{"formula": "LuLaTa2O8", "sg": "P2", "xc": "PBE", "electron effective mass m* [m0]": 2.19}
{"formula": "ordered Ga0.8Al0.2As", "sg": "I-4", "xc": "PBEsol", "electron effective mass m* [m0]": 0.04}
{"formula": "BaTiCO", "sg": "P3m1", "xc": "LDA", "remark": "doubtful", "electron effective mass m* [m0]": 1.39}
{"formula": "smithsonite (zinc carbonate)", "xc": "PBEsol", "electron effective mass m* [m0]": 0.67}